Calculated properties

NbWO4 in Cmmm / rSCAN (remark: doubtful: the average over energy may be far from the value at the Fermi level itself, and can even change the other way) / electronic density of states near the Fermi level (within about 0.2 eV) 0.482 states/eV per atom
trigonal MgGeN2 in P3m1, no. 156 / GLLB-SC (remark: doubtful) / hole eff. mass (directional harmonic avg.) 0.864 m0